DFT results

1. Eu2 Mg1 O6 W1 in I4/m, no. 87: r²SCAN hole mass (in the ab plane) 33 m_e, hole mass (along c) 38 m_e
2. K3Pu2TiS6 in C2/m: r²SCAN hole mass (along b) 4.7 m_e, hole mass (along a) 5.8 m_e